[optB88-vdW] HfSiC2 (P3m1): theoretical widest band gap in the vicinity of the Fermi level = 0.827 eV, theoretical HOMO-LUMO energy gap ΔEHL = 0.827 eV
[DFT (PBEsol)] MgYSc4 (P4/mmm): bulk modulus B = 50 GPa
[DFT (PBEsol)] Mg6SSe5 (C2/m): theoretical bandgap energy = 1.9 eV
[r²SCAN+D3(BJ)-ATM+SOC] HfV2Ga4 (I4/mmm), (1 0 1) surface, 16.0 Å thick film: mean density of states in a window of roughly ±0.2 eV centred on EF = 0.524 states/eV per atom
[HISS] Ga2Al2NP3 (Cm), (0 1 0) surface, 3.7 Å thick film: ionisation energy = 6.7 eV
[r2SCAN meta-GGA] Na2MoCl2F4 (C2/m) (remark: doubtful: the cell and its end members may not have kept one structure): Na2MoF6–Na2MoCl6 mixing energy (P-31m endmembers as reference) = -39.98 meV/atom
[HSE06 hybrid DFT] Rb2PdSSe (Imm2), (1 0 0) surface, 3.7 Å thick film: theoretical bandgap energy = 1.5 eV
[PET-OMAD-S (machine-learned potential)] CuTe2Se2 (P-1), neutral Te vacancy, 30-atom cell, from the pure elements: formation energy = 0.6 eV
[DFT-LDA] ScPt2Zn (P4/mmm), neutral Zn-on-Pt antisite, 32-atom cell: mean density of states in a window of roughly ±0.4 eV centred on EF = 0.311 states/eV per atom
[vdW-DF3-opt1] Ru4RhAl5, (110) surface slab, ~9 Å thick ({310} of the parent cubic lattice), outermost Al replaced by Ga: theoretical bandgap energy = 0.0 eV
[HSE06 hybrid DFT] CoSe2, (001) surface slab, approximately 10 Å thick, with Te on the outermost Se sites: theoretical bandgap energy = 0.0 eV
[DFT (PBEsol)] TiCo6Sn6 (P6/mmm): second-order elastic constant C13 = 86.91 GPa, second-order elastic constant C33 = 345.7 GPa, second-order elastic constant C44 = 64.80 GPa, maximum atom-resolved spin moment = 0.551 μB, Hill-averaged Poisson ratio = 0.278, vL (polycrystal) = 5.332 km s⁻¹
[DFT (PBEsol)] Zr4NbC4 (I4/m): mean density of states in a window of roughly ±0.4 eV centred on EF = 0.412 states/eV per atom
[DFT-LDA] Ca5Sc3 (Cmmm) (remark: doubtful: it includes the strain energy of another functional's geometry): ΔHf = 0.3 eV atom⁻¹
[DFT-LDA] Mo2SSe2Te (P3m1): theoretical widest band gap in the vicinity of the Fermi level = 0.499 eV, theoretical HOMO-LUMO energy gap ΔEHL = 0.499 eV
[PET-OMat-S (machine-learned potential)] BaCa2Sn (Cmcm): atomic volume = 40 Å³/atom
[HSEsol] TaMo2N3 (P-31m), (10-10) surface, 12.9 Å thick film (remark: doubtful: it includes the strain energy of another functional's geometry): E_surf = 3.0 J/m²
[TASK] W2S3Te (P2/m), two-dimensional crystal, thickness of 2 layers: conduction-band effective mass = 0.53 mₑ
[HSE06 hybrid DFT] MgY4In3 (I4/mmm), (1 0 0) surface, 13.1 Å thick film: mean density of states in a window of roughly ±0.2 eV centred on EF = 0.642 states/eV per atom
[r2SCAN meta-GGA] ZrRuP (P31m): cell length a = 6.443 Å, unit-cell parameter c = 3.812 Å
[DFT (PBEsol)] Fe4TiSi3 (P4/mmm), Ge substituting for Si (site 3 of 3), 1 in 12: mean density of states in a window of roughly ±0.4 eV centred on EF = 0.416 states/eV per atom
[DFT-LDA] La2Rh3Zn (R-3m), substitutional Cu on the Zn site, substitution level 1/4: mean density of states in a window of roughly ±0.4 eV centred on EF = 0.512 states/eV per atom
[DFT (PBEsol)] SrLa2AlO (P4/mmm), neutral Sr-on-Al antisite, 30-atom simulation cell: mean density of states in a window of roughly ±0.4 eV centred on EF = 0.738 states/eV per atom
[HSE06 hybrid DFT] CaScPt2Ga2 (P-3m1): theoretical bandgap energy = 0.0 eV
[DFT (PBEsol)] Ta2Pd (P4/nmm): atomic volume = 17 Å³/atom
[HISS] Ba4GeTeI2 (P2/m): theoretical widest band gap in the vicinity of the Fermi level = 0.449 eV, theoretical HOMO-LUMO energy gap ΔEHL = 0.449 eV
[HSEsol] Y3Ge2Si2 (C2/m), (0 0 1) surface, 6.7 Å thick film: theoretical bandgap energy = 0.0 eV
[DFT (PBEsol)] Fe12CoNi3 (Pm-3m): crystallographic density Dx = 8.484 g cm⁻³, average nearest-neighbor distance = 2.426 Å, cell length a = 5.616 Å, Co–neighbour distance averaged over the 8 closest atoms = 2.419 Å, Ni–neighbour distance averaged over the 8 closest atoms = 2.436 Å
[r2SCAN meta-GGA] Cd5ZnS4Se2 (P3m1), neutral Zn-on-Se antisite (site 1 of 2), 36-atom cell: average outward movement of the atoms coordinating the defect site = -0.126 Å, displacement d_max of the most displaced host atom = 0.733 Å
[PET-OMat-S (machine-learned potential)] Y2RhAl8 (P4/mmm): ΔHf = -0.6 eV atom⁻¹
[r2SCAN meta-GGA] Pb5SnS3Se3 (P3m1), substitutional Sb on the S site (site 1 of 3), substitution level 1/9: cell length a = 4.281 Å, unit-cell parameter c = 21.15 Å, ⟨dNN⟩ (dopant site, 6-fold coordination) = 3.074 Å, change in cell volume per atom = 0.968 %
[r2SCAN meta-GGA] ZrNi4In (F-43m), substitutional Ga on the In site, substitution level 1/4: mean density of states in a window of roughly ±0.4 eV centred on EF = 0.793 states/eV per atom